First-principles data

Within r2SCAN+U, Ag2NiTeO6 (P-1, No. 2) is found to have a stiffness coefficient c44 of 54.2 GPa, a stiffness coefficient c55 of 64.4 GPa, a stiffness coefficient c66 of 27.5 GPa, a stiffness coefficient c14 of 10.0 GPa, a stiffness coefficient c15 of 6.5 GPa and a stiffness coefficient c16 of 6.0 GPa.
Within r2SCAN+rVV10, BiCdSe2I (C2/m) is found to have a stiffness coefficient c46 of 4.6 GPa.
C20H18I4N4O2 (P-1) was studied in r2SCAN+rVV10, where its stiffness coefficient c24 equals 0.3 GPa, its stiffness coefficient c25 equals 1.9 GPa, its stiffness coefficient c26 equals 1.3 GPa, its stiffness coefficient c34 equals 6.1 GPa, its stiffness coefficient c35 equals 4.8 GPa and its stiffness coefficient c36 equals 0.8 GPa.
Within r2SCAN, MnFeRuGa (Cm, No. 8) is found to have a stiffness coefficient c46 of -36.0 GPa.
Within r2SCAN, Cs2Ba(O2)2 (I-42d, No. 122) is found to have a stiffness coefficient c11 of 48.5 GPa, a stiffness coefficient c12 of 17.4 GPa, a stiffness coefficient c13 of 21.8 GPa, a stiffness coefficient c33 of 50.9 GPa, a stiffness coefficient c44 of 14.3 GPa and a stiffness coefficient c66 of 9.9 GPa.
TaNb2Ru3 (Pmma, No. 51) was studied in r2SCAN, where its stiffness coefficient c44 equals 64.2 GPa, its stiffness coefficient c55 equals 110 GPa and its stiffness coefficient c66 equals 76.5 GPa.
Within r2SCAN+U, Fe2GeO5 (Cmcm, No. 63) is found to have a stiffness coefficient c44 of 68.7 GPa, a stiffness coefficient c55 of 101 GPa and a stiffness coefficient c66 of 51.9 GPa.
BaAg2S2 (P-3m1) was studied in r2SCAN, where its stiffness coefficient c11 equals 88.7 GPa, its stiffness coefficient c12 equals 36.4 GPa, its stiffness coefficient c13 equals 38.7 GPa, its stiffness coefficient c33 equals 94.9 GPa, its stiffness coefficient c44 equals 12.6 GPa and its stiffness coefficient c14 equals 3.4 GPa.